C6Br4O6Ru2 [C2/m] by r2SCAN+D3(BJ) → cell volume per atom 19.3 Å³ per atom
monoclinic ScLuNa$_2$Te$_4$ [P2/m] by HSE06 → heat of formation -1.44 eV per atom
orthorhombic Pt$_2$BaSi [Pmmn] by MACE-MPA-0 (machine-learned potential) → heat of formation -0.82 eV per atom
tetragonal Sn$_4$Ag$_3$AuBa$_2$ [P$\bar{4}$m2] by PET-OMAD-S (machine-learned potential) → heat of formation -0.46 eV per atom